Relaxed structures from a DFT study of these cases:
- interstitial H in RuAl (Pm-3m)
- off-center H on Ru's site in RuAl (Pm-3m)
- H at a vacancy of Ru near Ru on Al's site in RuAl (Pm-3m)

They can include metastable forms and reference structures, such as a clean host or a free molecule. Learned potentials proposed many of the starting structures, and made any amorphous part.

A periodic cell (Al107HRu108, net moment 1.9 μB), relaxed in r2SCAN:
216
Lattice="8.9509 8.9509 8.9509 -8.9509 8.9509 -8.9509 -8.9509 -8.9509 8.9509" pbc="T T T"
Al -7.471 7.473 -7.447
Ru -8.957 5.974 -5.961
Ru -5.968 8.953 -5.954
Al -10.441 4.476 -4.477
Al -7.453 4.484 -4.48
Al -4.485 4.482 -4.478
Al -7.471 7.448 -4.458
Al -4.45 7.438 -4.45
Al -4.462 10.45 -4.459
Al -4.464 13.436 -4.464
Ru -14.916 2.969 -2.955
Ru -8.948 2.986 -2.987
Ru -5.969 2.983 -2.984
Ru -11.933 5.967 -2.985
Ru -8.954 5.96 -2.975
Ru -5.969 5.965 -2.974
Ru -2.98 5.964 -2.98
Ru -5.966 8.947 -2.984
Ru -2.978 8.953 -2.975
Ru -5.963 11.936 -2.988
Ru -2.977 11.935 -2.975
Al -10.439 1.501 -1.499
Al -7.462 1.49 -1.491
Al -4.476 1.49 -1.49
Al -13.406 4.493 -1.512
Al -10.449 4.468 -1.484
Al -7.459 4.472 -1.488
Al -4.476 4.474 -1.49
Al -1.504 4.485 -1.503
Al -7.459 7.461 -1.49
Al -4.476 7.461 -1.489
Al -1.489 7.459 -1.49
Al -4.477 10.441 -1.491
Al -1.486 10.444 -1.486
Al -1.489 13.432 -1.483
Ru -8.951 -0.001 0.001
Ru -5.971 0.001 0
Ru -0.014 0.002 0.001
Ru -14.917 2.979 -0.001
Ru -11.963 2.969 -0.002
Ru -8.953 2.982 0.001
Ru -5.967 2.983 0.001
Ru -2.979 2.985 -0.004
Ru -8.952 5.965 0.002
Ru -5.968 5.965 0.003
Ru -2.984 5.968 0.003
Ru 0.003 8.948 0.001
Ru -5.968 8.951 0.003
Ru -2.98 8.951 0.003
Ru -2.983 11.934 0.002
Ru -16.338 1.416 1.42
Al -13.399 -1.504 1.506
Al -10.438 -1.497 1.505
Al -7.461 -1.491 1.493
Al -4.478 -1.49 1.492
Al -1.509 -1.503 1.503
Al -13.44 1.474 1.483
Al -10.443 1.5 1.5
Al -7.462 1.49 1.491
Al -4.473 1.491 1.492
Al -1.506 1.491 1.492
Al -10.451 4.465 1.487
Al -7.461 4.474 1.493
Al -4.472 4.472 1.493
Al -1.488 4.47 1.491
Al -7.46 7.46 1.493
Al -4.477 7.462 1.493
Al -1.486 7.455 1.493
Al 1.49 7.451 1.493
Al -7.458 10.441 1.494
Al -4.477 10.441 1.494
Al -1.487 10.445 1.491
Al 1.492 10.445 1.492
Al -1.487 13.435 1.486
Al 1.491 13.439 1.493
Ru 0.048 2.934 2.936
Ru -8.948 -2.987 2.988
Ru -5.969 -2.986 2.985
Ru -14.917 -2.949 2.982
Ru -11.959 0 2.973
Ru -8.951 0.002 2.986
Ru -5.967 0.002 2.985
Ru -2.981 -0.003 2.988
Ru -0.008 -0.007 2.992
Ru -14.907 2.981 2.984
Ru -11.946 2.984 2.985
Ru -8.953 2.985 2.986
Ru -5.965 2.982 2.982
Ru -2.972 2.984 2.985
Ru -11.928 5.971 2.985
Ru -8.956 5.964 2.981
Ru -5.967 5.967 2.978
Ru -2.979 5.964 2.98
Ru -0.001 5.952 2.985
Ru 0.002 8.948 2.982
Ru 2.982 8.948 2.981
Ru -5.968 8.95 2.984
Ru -2.98 8.952 2.979
Ru -2.98 11.937 2.981
Ru 0.002 11.941 2.982
Al -7.455 -4.485 4.484
Al -4.484 -4.483 4.481
Al -10.448 -1.484 4.471
Al -7.459 -1.489 4.475
Al -4.477 -1.492 4.477
Al -1.506 -1.505 4.489
Al -10.449 1.489 4.471
Al -7.458 1.495 4.478
Al -4.474 1.495 4.475
Al -1.493 1.494 4.477
Al 1.491 1.491 4.49
Al -10.447 4.469 4.472
Al -7.453 4.476 4.474
Al -4.478 4.475 4.473
Al -1.488 4.469 4.472
Al 1.493 4.47 4.471
Al -7.472 7.454 4.471
Al -4.464 7.453 4.468
Al -1.491 7.46 4.475
Al 1.491 7.455 4.47
Al 4.473 7.459 4.473
Al -1.49 10.439 4.474
Al 1.493 10.445 4.471
Al 4.47 10.444 4.469
Al -4.468 10.452 4.472
Ru -8.953 -5.967 5.979
Ru -8.952 -2.98 5.961
Ru -5.969 -2.981 5.964
Ru -8.95 0.001 5.967
Ru -5.968 0 5.967
Ru -2.987 0.002 5.971
Ru -0.005 -0.003 5.965
Ru -8.95 2.986 5.969
Ru -5.967 2.987 5.971
Ru -2.985 2.986 5.969
Ru -0.002 2.984 5.956
Ru -8.957 5.956 5.958
Ru -5.965 5.985 5.964
Ru -2.975 5.957 5.958
Ru 0.004 5.964 5.963
Ru 2.981 5.968 5.968
Ru 5.964 5.964 5.964
Ru -8.94 8.951 5.992
Ru -5.965 8.951 5.952
Ru -2.99 8.951 5.974
Ru 0.004 8.952 5.964
Ru 2.981 8.952 5.963
Ru 5.959 8.953 5.962
Ru -2.978 11.935 5.962
Ru 5.959 11.935 5.961
Al -7.465 -4.467 7.449
Al -7.474 7.447 7.432
Al 7.434 7.438 7.434
Al -4.452 7.45 7.435
Al -1.484 7.453 7.447
Al -4.465 10.431 7.449
Al 7.442 10.45 7.446
Al -7.459 -1.496 7.46
Al -4.476 -1.494 7.46
Al -1.493 -1.492 7.461
Al -7.458 1.493 7.46
Al -4.479 1.493 7.463
Al -1.492 1.495 7.458
Al 1.492 1.491 7.456
Al -7.46 4.484 7.46
Al -4.476 4.482 7.46
Al -1.489 4.475 7.462
Al 1.491 4.472 7.456
Al 4.473 4.474 7.46
Al 1.49 7.462 7.46
Al 4.472 7.461 7.459
Al -7.45 10.425 7.473
Ru -8.952 -5.97 8.94
Ru -8.953 -2.992 8.947
Ru -5.965 -2.993 8.948
Ru 0.002 2.982 8.949
Ru -8.95 6.002 8.949
Ru -2.981 5.985 8.949
H -5.958 7.649 8.941
Ru 5.968 8.947 8.949
Ru -2.968 8.951 8.949
Ru -2.98 -2.981 8.952
Ru -5.969 -0.009 8.952
Ru -2.984 0 8.951
Ru -0.002 0.002 8.951
Ru -8.947 2.991 8.952
Ru -5.968 2.988 8.952
Ru -2.987 2.987 8.951
Ru 2.982 2.983 8.951
Ru -5.967 6.012 8.95
Ru 0.005 5.967 8.951
Ru 2.98 5.965 8.951
Ru 5.958 5.965 8.953
Al -7.457 -4.469 10.441
Al -4.465 -4.467 10.449
Al -4.476 -1.496 10.443
Al -1.491 -1.489 10.442
Al -4.477 1.493 10.442
Al -1.494 1.495 10.442
Al -4.477 4.484 10.444
Al -1.49 4.476 10.437
Al 1.491 4.474 10.444
Al 4.471 4.472 10.443
Ru -5.963 -2.992 11.937
Ru -2.984 0.001 11.934
Ru -0.002 0.002 11.934
Ru -5.968 2.991 11.931
Ru -2.985 2.986 11.934
Ru -0.003 2.985 11.936
Ru 2.983 2.982 11.936
Ru -2.974 5.956 11.941
Ru 5.959 5.96 11.937
Al -1.487 -1.484 13.432
Al -1.487 1.489 13.432
Al 1.483 1.5 13.427
Al -1.488 4.469 13.431

A periodic cell (Al107HRu108, net moment 2.2 μB), relaxed in r2SCAN:
216
Lattice="8.9509 8.9509 8.9509 -8.9509 8.9509 -8.9509 -8.9509 -8.9509 8.9509" pbc="T T T"
Ru -8.959 5.969 -5.959
Ru -8.944 8.943 -5.968
Ru -5.96 8.949 -5.952
Al -10.443 4.475 -4.475
Al -7.454 4.481 -4.48
Al -4.481 4.479 -4.477
Al -7.467 7.446 -4.461
Al -4.451 7.436 -4.451
Al -4.458 10.449 -4.458
Ru -14.915 2.976 -2.96
Ru -8.951 2.985 -2.984
Ru -5.968 2.982 -2.983
Ru -8.952 5.961 -2.976
Ru -5.968 5.962 -2.976
Ru -2.98 5.964 -2.98
Ru -8.951 8.947 -2.986
Ru -5.965 8.949 -2.986
Ru -2.979 8.951 -2.975
Ru -2.975 11.935 -2.974
Al -10.447 1.497 -1.495
Al -7.464 1.491 -1.49
Al -4.474 1.489 -1.489
Al -10.449 4.47 -1.484
Al -7.459 4.472 -1.488
Al -4.474 4.473 -1.49
Al -1.501 4.487 -1.5
Al -7.456 7.46 -1.491
Al -4.477 7.461 -1.49
Al -1.49 7.46 -1.49
Al -4.478 10.441 -1.492
Al -1.487 10.442 -1.488
Al -1.486 13.427 -1.484
Ru -11.945 -0.001 -0.001
Ru -8.959 0.003 0.003
Ru -5.976 0 0
Ru -11.962 2.972 -0.003
Ru -8.954 2.982 0.001
Ru -5.967 2.982 0
Ru -2.974 2.984 -0.005
Ru -8.95 5.965 0.002
Ru -5.966 5.963 0.003
Ru -2.985 5.97 0.003
Ru -5.967 8.951 0.003
Ru -2.981 8.951 0.003
Ru 0.001 8.951 0.002
Ru -2.983 11.933 0.002
Ru 0.002 11.932 0.002
H -16.205 0.098 0.098
Al -10.447 -1.495 1.497
Al -7.464 -1.49 1.491
Al -4.474 -1.489 1.489
Ru -16.315 1.489 1.489
Al -13.435 1.49 1.49
Al -10.452 1.499 1.499
Al -7.462 1.492 1.492
Al -4.47 1.49 1.49
Al -1.498 1.487 1.487
Al -10.452 4.468 1.487
Al -7.46 4.472 1.492
Al -4.469 4.469 1.492
Al -1.488 4.473 1.489
Al 1.491 4.491 1.492
Al -7.457 7.459 1.493
Al -4.478 7.462 1.494
Al -1.488 7.457 1.494
Al 1.493 7.457 1.494
Al -4.477 10.442 1.494
Al -1.491 10.443 1.494
Al 1.494 10.444 1.493
Al -1.486 13.429 1.488
Al 1.487 13.426 1.502
Al -1.496 16.4 1.492
Al 1.487 16.39 1.503
Ru -14.915 -2.96 2.976
Ru -8.951 -2.984 2.985
Ru -5.968 -2.983 2.982
Ru -11.962 -0.003 2.972
Ru -8.954 0.001 2.982
Ru -5.967 0 2.982
Ru -2.974 -0.005 2.984
Ru -14.897 3 3
Ru -11.946 2.99 2.99
Ru -8.955 2.985 2.985
Ru -5.963 2.982 2.982
Ru -2.968 2.985 2.985
Ru 0.038 2.95 2.95
Ru -8.953 5.963 2.98
Ru -5.966 5.964 2.979
Ru -2.981 5.965 2.981
Ru -0.002 5.956 2.986
Ru 2.99 5.962 2.988
Ru 0.001 8.949 2.984
Ru -5.969 8.952 2.984
Ru -2.983 8.951 2.982
Ru 2.984 8.95 2.986
Ru -2.982 11.936 2.983
Ru -0.002 11.935 2.987
Ru 2.984 11.935 2.986
Al -10.443 -4.475 4.475
Al -7.454 -4.48 4.481
Al -4.481 -4.477 4.479
Al -10.449 -1.484 4.47
Al -7.459 -1.488 4.472
Al -4.474 -1.49 4.473
Al -1.501 -1.5 4.487
Al -10.452 1.487 4.468
Al -7.46 1.492 4.472
Al -4.469 1.492 4.469
Al -1.488 1.489 4.473
Al 1.491 1.492 4.491
Al -10.446 4.474 4.474
Al -7.453 4.476 4.476
Al -4.476 4.475 4.475
Al -1.495 4.48 4.48
Al 1.49 4.482 4.482
Al 4.501 4.503 4.503
Al -7.464 7.449 4.47
Al -4.468 7.451 4.469
Al -1.494 7.462 4.476
Al 1.49 7.456 4.474
Al 4.477 7.461 4.477
Al -1.494 10.437 4.477
Al 1.49 10.443 4.477
Al 4.474 10.442 4.475
Al -4.471 10.451 4.474
Ru -8.959 -5.959 5.969
Ru -8.952 -2.976 5.961
Ru -5.968 -2.976 5.962
Ru -2.98 -2.98 5.964
Ru -8.95 0.002 5.965
Ru -5.966 0.003 5.963
Ru -2.985 0.003 5.97
Ru -8.953 2.98 5.963
Ru -5.966 2.979 5.964
Ru -2.981 2.981 5.965
Ru -0.002 2.986 5.956
Ru 2.99 2.988 5.962
Ru -8.956 5.958 5.958
Ru -5.964 5.976 5.976
Ru -2.981 5.965 5.965
Ru -0.002 5.969 5.969
Ru 2.982 5.973 5.973
Ru 5.975 5.974 5.974
Ru -8.934 8.947 5.975
Ru -5.965 8.947 5.958
Ru -2.996 8.949 5.977
Ru 0 8.951 5.968
Ru 2.98 8.952 5.968
Ru 5.965 8.951 5.964
Ru -2.979 11.936 5.962
Ru 5.964 11.933 5.964
Al -7.467 -4.461 7.446
Al -4.451 -4.451 7.436
Al -7.464 4.47 7.449
Al -10.447 7.448 7.448
Al -7.465 7.437 7.437
Al -4.474 10.441 7.447
Al -7.456 -1.491 7.46
Al -4.477 -1.49 7.461
Al -1.49 -1.49 7.46
Al -7.457 1.493 7.459
Al -4.478 1.494 7.462
Al -1.488 1.494 7.457
Al 1.493 1.494 7.457
Al -4.468 4.469 7.451
Al -1.494 4.476 7.462
Al 1.49 4.474 7.456
Al 4.477 4.477 7.461
Al -4.479 7.456 7.456
Al -1.494 7.456 7.456
Al 1.486 7.463 7.463
Al 4.474 7.462 7.462
Ru -8.944 -5.968 8.943
Ru -5.96 -5.952 8.949
Ru -8.951 -2.986 8.947
Ru -5.965 -2.986 8.949
Ru 0.001 2.984 8.949
Ru -8.934 5.975 8.947
Ru -5.965 5.958 8.947
Ru -2.996 5.977 8.949
Ru -8.933 8.949 8.949
Ru 5.975 8.945 8.945
Ru -2.979 -2.975 8.951
Ru -5.967 0.003 8.951
Ru -2.981 0.003 8.951
Ru 0.001 0.002 8.951
Ru -5.969 2.984 8.952
Ru -2.983 2.982 8.951
Ru 2.984 2.986 8.95
Ru 0 5.968 8.951
Ru 2.98 5.968 8.952
Ru 5.965 5.964 8.951
Al -4.458 -4.458 10.449
Al -4.478 -1.492 10.441
Al -1.487 -1.488 10.442
Al -4.477 1.494 10.442
Al -1.491 1.494 10.443
Al 1.494 1.493 10.444
Al -1.494 4.477 10.437
Al 1.49 4.477 10.443
Al 4.474 4.475 10.442
Al -4.474 7.447 10.441
Al -4.471 4.474 10.451
Ru -2.975 -2.974 11.935
Ru -2.983 0.002 11.933
Ru 0.002 0.002 11.932
Ru -2.982 2.983 11.936
Ru -0.002 2.987 11.935
Ru 2.984 2.986 11.935
Ru -2.979 5.962 11.936
Ru 5.964 5.964 11.933
Al -1.486 -1.484 13.427
Al -1.486 1.488 13.429
Al 1.487 1.502 13.426
Al -1.496 1.492 16.4
Al 1.487 1.503 16.39
